compound & method & remark & log10 of the backward rate constant in s⁻¹ (300 °C, per site at unit coverages) & log10 of the reaction probability per collision from the gas (300 °C) \\
\hline
cleavage of iodine from surface-bound SiCl$_2$I$_2$, with SiCl$_2$I and I both staying adsorbed, on tetragonal MoSi$_2$(112) terminated by silicon & harmonic transition-state theory on rev-vdW-DF2 & this method missed its lab check on barriers & 0.8 & 0.0 \\